Within r2SCAN+rVV10, S substituting for O (next to 2 Ir and 1 Mg) in MgIrO4 (Pnc2) (1 in 16) is found to have a N(E) within ~0.4 eV of E$_{F}$ of 0.637 states/eV per atom.

Within DFT-PBEsol, $\mathrm{Os_{Fe}}$ in TiNbFe$_{4}$ (F-43m) (1 in 16) is found to have a substitution energy of 0.11 eV.

Within hybrid DFT (HSE06), BaMg$_{6}$Ag$_{4}$ (P-6m2) is found to have a N(E) within ~0.4 eV of E$_{F}$ of 0.481 states/eV per atom.

The (100) surface of TiNi5Cu2 (I4/mmm) (7.2 Å film) was studied in DFT (r2SCAN), where its mean nearest-neighbour (NN) spacing equals 2.430 Å, its vertical distance between the film's topmost and bottommost nuclei equals 5.400 Å and its closest atom–atom distance equals 2.391 Å.

Sc3Se (I-4) was studied in DFT-PBEsol, where its unit cell dimension a equals 11.03 Å, its lattice constant c equals 5.362 Å, its mass density equals 4.358 g/cc, its mean nearest-neighbour (NN) spacing equals 2.754 Å and its closest atom–atom distance equals 2.741 Å.

Within r2SCAN+rVV10, S substituting for O (site 1 of 4) in La3GaO6 (Cmc21) (1 in 24) is found to have a substitution energy of 2.74 eV.

Within DFT (LDA), Pt substituting for Au (14-fold site) in CaY2Au3 (P4/mmm) (1 in 12) (remark: doubtful: it includes the strain energy of another functional's geometry) is found to have a substitution energy of -0.52 eV.

Within hybrid DFT (HSE06), Pb$_{4}$SSe$_{2}$Te(110) (P4/mmm) (15.4 Å film) (remark: doubtful) is found to have a surface energy σ of 0.08 J m⁻².

Within DFT (r2SCAN), InGa$_{2}$N$_{2}$As(100) (Imm2) (3.4 Å film) is found to have an E$_{vac}$ − E$_{CBM}$ of 3.83 eV.

Si$_{2}$Te$_{3}$ (silicon sesquitelluride) (P-31m) was studied in hybrid DFT (HSE06) (remark: doubtful: it includes the strain energy of another functional's geometry), where its E$_{f}$ equals 0.01 eV/atom. In experiments on Si2Te3 (P-31c), the formation enthalpy is -18.6 kcal/mol, or -0.161 eV/atom (298 K).

Neutral $\mathrm{Nb_{Ag}}$ in Nb$_{2}$Co$_{3}$Ag (Ama2) (36-atom cell, from the pure elements) was studied in PET-OMat-S (machine-learned potential), where its energy of formation equals -1.19 eV.

Within rVV10, $\mathrm{Mg_{Te}}$ in hexagonal gallium monotelluride (1 in 16) is found to have a substitution energy of 1.75 eV.

NiI3 (R-3) was studied in r2SCAN+rVV10, where its mean atomic volume equals 31.6 A^3/atom.

Na$_{2}$CdSiS$_{4}$ (I-42m) was studied in HSE06+BSE, where its exciton binding energy (lowest direct state) equals 0.546 eV, its energy of the lowest optically active exciton equals 3.451 eV and its refractive index at λ = 589 nm from the Bethe–Salpeter equation equals 2.450.

A (100) film of Mg2TaN3 (about 10 Å thick ({11-20} on the underlying hexagonal axes), with Ca for the outermost Mg) was studied in hybrid DFT (HSE06), where its calculated bandgap energy equals 2.55 eV.

Within SevenNet-l3i5 (machine-learned potential), neutral $\mathrm{V_{Pd}}$ (site 1 of 2) in Pd$_{3}$NiS$_{4}$ (P4$_{2}$/m) (32-atom cell, from the pure elements) is found to have an energy of formation of 1.40 eV.

Within DFT-PBEsol, Cd$_{4}$MgS$_{3}$TeSe (Cm) is found to have a mixing energy relative to Cd$_{4}$MgS$_{3}$Te$_{2}$ and Cd$_{4}$MgS$_{3}$Se$_{2}$ in the Cm structure of 6.523 meV/atom.

Within PET-MAD-S 1.6 (machine-learned potential), MgAgCu$_{2}$ (I4/mmm) (remark: without LO-TO splitting) is found to have a highest Γ-point phonon frequency of 279 1/cm.

$\mathrm{Al_{Si}}$ in Mg$_{4}$TiSiO$_{8}$ (C2/m) (1 in 4) was studied in DD-PBE0 (remark: doubtful: the run may have ended in a false, metastable or unconverged electronic or spin state), where its calculated largest energy gap near the Fermi level equals 4.559 eV, its calculated energy gap between occupied and unoccupied states equals 0.000 eV and its maximum site-projected spin moment equals 0.198 μB.

The (110) surface of Mg2RhAu (P4/mmm) (13.7 Å film) was studied in WC, where its vacuum work function equals 4.10 eV.

Within r2SCAN+SOC, neutral $\mathrm{Ir_{Ge}}$ (site 3 of 3) in La$_{2}$Ir$_{3}$RhGe$_{4}$ (P-4m2) (30-atom cell, from the pure elements) (remark: doubtful: it includes the strain energy of another functional's geometry) is found to have an energy of formation of 1.96 eV.

Within DFT-PBEsol, Fe$_{3}$Co$_{2}$Ni (P3m1) (remark: not the ground state) is found to have a unit cell dimension a of 2.442 Å, a lattice constant c of 12.03 Å, a mass density of 9.198 g/cc, a mean nearest-neighbour (NN) spacing of 2.430 Å and a closest atom–atom distance of 2.419 Å.

Within hybrid DFT (HSE06), $\mathrm{Al_{Pb}}$ in Sr$_{2}$CaPbSe$_{4}$ (P2/m) (1 in 4) (remark: doubtful: a hybrid seldom loses a moment, so this one has probably kept a false state from its start) is found to have a calculated largest energy gap near the Fermi level of 1.778 eV, a calculated energy gap between occupied and unoccupied states of 0.000 eV, a net magnetic moment of the simulation cell (spin only) of 0.000 μB and a maximum site-projected spin moment of 0.000 μB.

Within DFT-PBEsol, neutral $\mathrm{C_{i}}$ in Pd$_{5}$Au (C2/m) (36-atom cell, Au-rich) is found to have an energy of formation of 0.76 eV.